DFT results

We ran PBEsol on KLaSSe (R3m) and found that its Debye temperature ΘD from the average sound velocity is 249.9 K.
We ran PBEsol on TaMo4N5 (Amm2) and found that its Debye temperature ΘD from the average sound velocity is 658.2 K.
We ran rev-vdW-DF2 on KTlGeCl5Br (Imm2) and found that its Debye temperature ΘD from the average sound velocity is 176.4 K.
We ran LDA on Al2GaZr (#139) and found that its Debye temperature ΘD from the average sound velocity is 519.8 K.